Simulation summary

According to r2SCAN+rVV10, a short-circuited Ni(001)/PbZr0.5Ti0.5O3(001)/Ni(001) capacitor with a tetragonal P4mm film (16 cation planes thick, ending in (Zr,Ti)O2 below and PbO above, ordered alloy, fcc Ni strained to fit the film, single domain, polarized toward the top interface, at the interface that the polarization points away from) (remark: not checked against measurements) has an interfacial O–Ni contact density (O in the film, Ni in the electrode) of 12.6 per nm², a closest O(film)···Ni(electrode) contact of 1.90 angstrom, an average O–Ni contact length (O in the film, Ni in the electrode) of 1.90 angstrom, an interfacial Zr–Ni contact density (Zr in the film, Ni in the electrode) of 15.7 per nm², a closest Zr(film)···Ni(electrode) contact of 2.64 angstrom and an average Zr–Ni contact length (Zr in the film, Ni in the electrode) of 3.09 angstrom.